Calculated properties

Y2SiSe in R-3m, (10-10) surface, 4.7 Å film by r²SCAN -> surface energy 1.21 J/m2
CdTe3Zn2 in Cmc2_1, neutral interstitial H, 36-atom supercell by r²SCAN -> net spin moment of the cell 1 μB, largest spin moment on one atom 0.112 μB
PuSb in Fm-3m, (001) surface, 9.2 Å film by GGA-PBEsol -> mean distance to the nearest neighbour 3.044 Å, distance between the film's outermost nuclei 6.289 Å, shortest distance between two atoms 3.008 Å
Sc2CF2 in P-3m1, sheet, 1 layer by rVV10 -> cleavage energy 0.45 J/m2
AgGaP2S6 in C2, 2D slab, layer count 1 by HSE06+D3 -> electron affinity 4.04 eV
MgCuP in P63/mmc by GGA-PBEsol -> elastic constant C33 100.4 GPa, elastic constant C44 16.24 GPa, Poisson's ratio (Hill average) 0.347
TaCo5 in Cmmm by PET-OMat-S (machine-learned potential) -> volume 11.7 Å³/atom
LaCoPdSb2 in P4/nmm, (110) surface, 9.0 Å film by r2SCAN+rVV10 -> density of states within about 0.2 eV of the Fermi level 0.626 states/eV per atom
Fe4NiPt5 in P4/mmm, Mn on the Pt site (site 3 of 3), doped with 10% manganese by MS-PBEl -> density of states within about 0.4 eV of the Fermi level 0.795 states/eV per atom, spin polarisation near the Fermi level -50.96 %, net spin moment of the cell 33.19 μB, largest spin moment on one atom 3.771 μB
GeO10Sb3Sn in C2 by OFR2 (remark: doubtful: the average over energy may be far from the value at the Fermi level itself, and can even change the other way) -> density of states within about 0.4 eV of the Fermi level 0.175 states/eV per atom
scheelite scandium vanadate, Hf on the vanadium site, sublattice concentration 1/10 by PBEsol+U -> net spin moment of the cell 0.993 μB, largest spin moment on one atom 0.092 μB
BaNi4O8 in R-3m, Be on the O site (site 1 of 2), sublattice concentration 1/16 by r²SCAN -> change in volume per atom 0.093 %